Simulation summary

At the r²SCAN with spin–orbit coupling level, holes in Li2Pd in P6/mmm (remark: The undoped crystal's own electrons and holes change the coefficient by 10 μV/K or more up to 10²¹ per cm³ at 300 K, up to 10²¹ at 600 K and up to 10²¹ at 900 K, and the second set's often at heavier doping and lower temperature too. Those values, of which some even have their sign reversed, hang on the overlap, and on giving electrons and holes the same relaxation time. HSE06 gives these bands no gap) shows a Seebeck coefficient at 600 K and a carrier concentration of 1e+18 cm⁻³ of -7 μV/K, a Seebeck coefficient at 600 K and a carrier concentration of 1e+19 cm⁻³ of -7 μV/K, a Seebeck coefficient at 600 K and a carrier concentration of 1e+20 cm⁻³ of -7 μV/K and a Seebeck coefficient at 600 K and a carrier concentration of 1e+21 cm⁻³ of -7 μV/K. According to HSE06 with spin–orbit coupling, holes in CuAsO3 in R-3 (remark: The holes are so heavy that they may hop rather than move in bands, which the calculation assumes) has a Seebeck coefficient at 600 K and a carrier concentration of 1e+18 cm⁻³ of 366 μV/K, a Seebeck coefficient at 600 K and a carrier concentration of 1e+19 cm⁻³ of 664 μV/K, a Seebeck coefficient at 600 K and a carrier concentration of 1e+20 cm⁻³ of 473 μV/K and a Seebeck coefficient at 600 K and a carrier concentration of 1e+21 cm⁻³ of 274 μV/K.